Calculated properties

| Compound | Symmetry | Case | Theory | Remark | Result | measured |
|---|---|---|---|---|---|---|
| Cd2BeMgTe4 | P1 | As_Te (site 1 of 4), 1 in 16 | HSE | - | calculated widest gap near the Fermi level 2.091 eV; calculated gap between filled and empty levels 0.000 eV | - |
| GdKTe2 | R-3m | H_i^{×}, 28-atom cell | DD-r²SCANH | doubtful | calculated widest gap near the Fermi level 1.240 eV; calculated gap between filled and empty levels 1.240 eV | - |
| orthorhombic SiSe2 | - | W_Si, 1 in 16 | GGA-PBEsol | - | calculated widest gap near the Fermi level 0.994 eV; calculated gap between filled and empty levels 0.441 eV | undoped SiSe2 (phase not stated): band gap = 2.4 eV |
| LiNbO3-type TiMgO3 | R3c | W_Ti, 1 in 8 | GW (G₀W₀@HSE06) | - | calculated widest gap near the Fermi level 3.411 eV | undoped TiMgO3 (geikielite, R-3): band gap = 3.7 eV |